DFT results

Within HSE06-D3(BJ)//r2SCAN+rVV10, the reaction Al(OCH3)2* + CH3OH(g) → Al(OCH3)3* + H* (on O) at a top Al atom (originally bonded to 3 O) on bare α-Al2O3(0001) (1.37 nm² cell) (remark: not checked against measurements) is found to have a reaction energy of the ligand's uptake of -2.35 eV. Within PBE0-D3(BJ)//ωB97X-D3(BJ), the gas-phase dissociative electron attachment e⁻ + ReO(NMe2) → Re(NMe2)⁻ + O (remark: not checked against measurements) is found to have a thermochemical threshold energy at 0 K of 6.24 eV. Within transition-state theory on ωB97M-V//r2SCAN+rVV10, the reaction Si-H* + SiHCl3 → Si-SiHCl2* + HCl on (110) face of silicon in which every outermost atom carries one hydrogen atom (1.25 nm² surface unit cell, gas-phase pressure of 10 Pa) (remark: r2SCAN+rVV10 missed its lab check on sticking probabilities; with estimated vibrations) is found to have a log10 of the rate constant of the reaction from the adsorbed state in s⁻¹ (250 °C) of -15.3. Within r2SCAN + a Boltzmann size-effect model, L10 PtCd ((001)-oriented single crystal, current in the (001) plane at 90° to [100], completely diffuse boundary scattering at the surfaces) (remark: not checked against measurements; its bulk resistivity comes from a calculation that missed its lab check) is found to have a square-wire resistivity at 295 K (5 nm wide) of 36.6 μΩ cm, a square-wire resistivity at 295 K (10 nm wide) of 20.8 μΩ cm and a square-wire resistivity at 295 K (20 nm wide) of 12.7 μΩ cm. S on Se's site in free-standing monolayer 1T-PtSe2 was studied in rev-vdW-DF2 (remark: not checked against measurements), where its formation energy when neutral (from α-S and solid Se) equals -0.04 eV. an isolated neutral Si–P atom pair (zero of energy at infinitely separated atoms, lowest electronic state obtained) was studied in scalar-relativistic ωB97M-V (remark: not checked against measurements), where its interaction energy (0.125 Å apart) equals 10666.6 eV, its interaction energy (0.15 Å apart) equals 7830.7 eV, its interaction energy (0.2 Å apart) equals 4565.2 eV, its interaction energy (0.25 Å apart) equals 2868.4 eV, its interaction energy (0.3 Å apart) equals 1924.9 eV and its interaction energy (0.35 Å apart) equals 1370.6 eV. Within r2SCAN-D4/SMD//B3LYP-D4, acid hydrolysis of the P–O bond in PO(OH)₂-OPO(OH)₂ (a cluster model of phosphosilicate glass) by H₃O⁺ in aqueous solution (explicit solvation by 3 further H2O, 1 mol dm⁻³ etchant, by an associative mechanism) (remark: this method missed its lab check; in ωB97M-V/SMD it lies below a neighboring minimum, so is no barrier from that side; probably too high, as the hydronium must stay beside the bond) is found to have a Gibbs energy of the first transition state relative to the separated reactants (P-O forms and H transfer, 25 °C) of 67.7 kJ/mol. a free-standing (101) slab of tetragonal (P42/nmc) ZrO₂ with 5 cation layers (planes indexed in a 3.6 Å × 3.6 Å × 5.2 Å cell, 3 O → 2 N exchanges at a coverage of 1 per 45 Å² cell on each face) was studied in r2SCAN+rVV10 (remark: not checked against measurements; it may have no barrier to the lower form; only metastable), where its change from the bulk in the spacing between cation layers 1 and 2 (counted from the face with the higher vacuum level) equals -1.1 %, its change from the bulk in the spacing between cation layers 2 and 3 (counted from the face with the higher vacuum level) equals 2.0 %, its change from the bulk in the spacing between cation layers 3 and 4 (counted from the face with the higher vacuum level) equals 2.6 % and its change from the bulk in the spacing between cation layers 4 and 5 (counted from the face with the higher vacuum level) equals -2.6 %. Within RPBE, an N dangling bond (backed by three Ga) near the interface of Si3N4 on the polar faces of GaN (0.9 Å into the GaN from interface 2, the N face, (000-1), of GaN against Si3N4, total charge 0, reaction: N• + H2 → N-H + H) (remark: one path at one site in one model; the released atom ends up bonded, not free; the start is hardly a minimum; not checked against measurements) is found to have a reaction energy (final less initial state) of -1.05 eV. the aqueous conversion of [Co(C5H5N)(H2O)5]²⁺ (octahedral, quartet, ligand bound by 1 ring N) to [Co(C5H5N)(H2O)4]²⁺ (trigonal bipyramidal, quartet, ligand bound by 1 ring N) (balanced by liquid water; ligand, in any protonation state: pyridine) was studied in PBE0-D3(BJ)/SMD//B3LYP-D4 with no outer waters (remark: not checked against measurements), where its standard Gibbs energy change at 25 °C equals 15.2 kJ/mol. Si substituting for Co at the coincidence interface of B20 CoSi(001) with Ru(0001) (1 antisite/0.96 nm², supercell matching 5:15 surface cells, rotation θ = 11.6°, ε(Ru) = 2.5%, -1.4%) was studied in RPBE (remark: the same calculation in r2SCAN missed its lab check; an idealized interface, with no sites tried inside the Ru; the interface was relaxed in a higher electronic state; the host has moments that may be an artifact; the conductor would break within itself first), where its Rice-Wang change in the work of separation per antisite atom (negative if embrittling) (antisite atom on the Ru fracture surface) equals -0.52 eV. Within ωB97M-V//PBE0-D3(BJ), gaseous IrCp(C2Me2)(CO) (C2Me2: 2-butyne) is found to have a ground-state spin multiplicity of 1. AlN (wurtzite), Fe content 16.7% of cation sites (unstressed single-domain crystal, disorder represented by a single Al₄₀Fe₈N₄₈ quasirandom cell) was studied in HSE (remark: not checked against measurements; an electronic state is unsure), where its piezoelectric constant e33 equals 1.42 C/m², its piezoelectric constant e31 equals -0.55 C/m², its piezoelectric constant e15 equals -0.26 C/m² and its piezoelectric constant e31,f of a clamped film equals -1.02 C/m². The band of the antisymmetric N-H stretch of NH2 bonded to Hf and Si (mixed with the N-H stretch of weakly hydrogen-bonded NH bonded to two Si; one mode per cell) at the reacting site after the step N-H* + Hf(NMe2)4 → N-Hf(NMe2)3* + HNMe2 on β-Si₃N₄(0001) covered with NH₂ (6.0 nm⁻²) and NH (6.0 nm⁻²) (cell covering 1.5 square nanometres) was studied in r2SCAN+rVV10 (remark: the product may have lower forms), where its mean length of the stretching bonds equals 1.016 Å, its Cartesian force constant between the bond's two atoms (along the bond) equals 39.9 eV/Å² and its share of the named motion in the band equals 75 %. Within RPBE ΔSCF on r2SCAN+rVV10 geometries, a surface Ti atom (bonded to H and 5 N; 0.1 Å below the adsorbate-free surface's top heavy atom; one of 2 alike) beside intact adsorbed Si2H6 on pristine TiN(100) (coverage 0.86 × 10¹⁴ cm⁻²) (remark: its lab check passed, but had no case like this; its calibration, in a metal, may not carry over) is found to have a core-level Ti 2p3/2 binding energy (from the Fermi level, calibrated to one measured line) of 454.80 eV. An In atom (in C2H6In; bonded to 2 C, and to O and Ge of the surface) of reacted InMe3 (split into C2H6In (on Ge and O) and CH3 (on Si)) on Si0.5Ge0.5(100), with OH on each dimer's Si and H on its Ge, on alternate sides of the row (coverage 0.82 per nm²) was studied in PBEsol ΔSCF on r2SCAN+rVV10 geometries (remark: its lab check passed, but had no case like this; one random arrangement of the alloy; its calibration, in a metal, may not carry over; other products may be lower), where its core-level In 3d5/2 binding energy (from the vacuum level of the adsorbate-free surface, calibrated to one measured line) equals 448.75 eV. Within transition-state theory on r2SCAN+rVV10, MoO2Cl2 adsorbed on a full inhibitor layer of butanoic acid (bound by nPrCOOH → C4H7O* + O* + ½ H2; 3.9 per nm²), less one molecule per cell, on clean Mo(110) (1.54 nm² surface unit cell, gas-phase pressure of 10 Pa) (remark: not checked against measurements; with estimated vibrations) is found to have a log10 of the equilibrium fractional coverage by the intact molecule, ignoring reactions (400 °C) of 0.0. HCOOH adsorbed on θ-TaN(0001), with a full layer of NH in the places of the next N (coverage 1.12 per nm², intact) was studied in vdW-DF2 (remark: not checked against measurements; an idealized termination), where its adsorption energy (negative if bound) equals -0.37 eV. Within scalar-relativistic PBE0, an isolated neutral Zn–Y atom pair (zero of energy at infinitely separated atoms, lowest electronic state obtained) (remark: not checked against measurements) is found to have an interaction energy (0.25 Å apart) of 11816.7 eV, an interaction energy (0.3 Å apart) of 7589.9 eV, an interaction energy (0.35 Å apart) of 5085.8 eV, an interaction energy (0.4 Å apart) of 3551.4 eV, an interaction energy (0.45 Å apart) of 2529.1 eV and an interaction energy (0.5 Å apart) of 1849.9 eV. Within PBEsol in Quantum ESPRESSO on VASP's geometries, monolayer SnS in the SnS-type structure (uniform polarization reversal at fixed lattice) (remark: not checked against measurements) is found to have a switching barrier of 1.08 meV per 4-atom cell. TiF₃* ⟶ TiF₂* + F* at the Al-terminated (110) facet of γ-phase TiAl was studied in harmonic transition-state theory on optB88-vdW//rev-vdW-DF2 (remark: the same calculation in rev-vdW-DF2 missed its lab check on barriers), where its log10 of the forward rate constant in s⁻¹ (200 °C) equals 5.6, its log10 of the forward rate constant in s⁻¹ (300 °C) equals 6.9, its log10 of the forward rate constant in s⁻¹ (400 °C) equals 7.8 and its log10 of the backward rate constant in s⁻¹ (300 °C, per site at unit coverages) equals 10.6. The (F_O–Hᵢ) defect complex in baddeleyite-type HfO₂ (O sublattice position coordinated by 3 Hf atoms, mean separation 2.08 Å, total spin magnetization 1 μB (charge state -1), 0 μB (charge state -2), metastable state of the -2 defect) was studied in HISS (remark: one charge is never the lowest (negative U); the host also self-traps holes; such values missed their lab check), where its emission width at 0 K (hole capture at charge -2) equals 0.50 eV. Within GGA-PBEsol, the band of the umbrella of CH3 bonded to Si (3 modes per cell) at the reacting site after the step O-H* + SiMe3(NMe2) → O-SiMe3* + HNMe2 on 4H-SiC(0001):OH (1 OH per top Si) (cell covering 1.0 square nanometres) (remark: not checked against measurements; an idealized termination; the product may have lower forms) is found to have an infrared intensity (per cell, field normal to the surface) of 36 km/mol. A Cl atom (bonded to Al of the surface) of the adsorbed product of the step HfCl4 → HfCl3* + Cl* on clean Al(111) (coverage 0.91 × 10¹⁴ cm⁻²) was studied in RPBE ΔSCF on r2SCAN+rVV10 geometries (remark: not checked against measurements; the product may have lower forms), where its core-level Cl 2p3/2 binding-energy shift (relative to Cl bonded to Hf in gaseous HfCl4, after adding the adsorbate-free surface's work function) equals -4.03 eV.